Simulation summary

With r2SCAN on r2SCAN+rVV10 geometries, we obtain for a slab model of the tetragonal ZrO₂ (101) surface (P42/nmc, free-standing, 2 cation layers) (indexed on a 3.6 × 3.6 × 5.2 Å cell, with 4 × (O replaced by 2 F) on each face per 45 Å² cell) (remark: not checked against measurements; the film left that phase as it relaxed, and what it became depends on the search; the phase may yet survive in DFT) a surface excess energy per unit area, averaged over the top and bottom surfaces and referenced to the crystal and free HF and H₂O at 0 K of -1.382 J/m2, a relative energy ΔE with the bulk m-phase (P21/c) and isolated HF and H₂O at 0 K as reference states of -901.0 meV per cation, a ΔE_rxn per O exchanged for 2 F (clean-slab reference, HF consumed, H₂O formed, negative if favored) of -1.819 eV and a magnitude of the vacuum-level step across the film of 0.00 eV.
Calculations on a free-standing Hf₀.₅Zr₀.₅O₂ slab (parent phase: polar orthorhombic Pca21, orientation: (111), cation layers: 5) (polar axis c, Hf and Zr in alternate planes, with 1 NH3 taken up on each face per 45 Å² cell) with r2SCAN on r2SCAN+rVV10 geometries (remark: not checked against measurements; includes the effect of the field from its faces' net charge) yield a surface excess energy per unit area relative to the parent crystal and gaseous NH₃ at 0 K, averaged over both sides of 0.948 J/m2, a total energy referenced to the bulk monoclinic (P21/c) crystal and isolated NH₃ molecules at T = 0 K of 323.1 meV per cation and an integral adsorption energy per NH₃, starting from the uncovered film (negative for exothermic uptake) of -1.320 eV.
Calculations on a slab model of the tetragonal HfO₂ (001) surface (P42/nmc, free-standing, 6 cation layers) (indexed on a 3.6 × 3.6 × 5.2 Å cell, with 4 H2O taken up on each face per 25 Å² cell) with one-shot HSE06 on r2SCAN+rVV10 orbitals and geometries (remark: not checked against measurements; the film left that phase as it relaxed, and what it became depends on the search) yield a surface excess energy per unit area relative to the parent crystal and gaseous H₂O at 0 K, averaged over both sides of -1.008 J/m2 and a total energy referenced to the bulk monoclinic (P21/c) crystal and isolated H₂O molecules at T = 0 K of -111.2 meV per cation.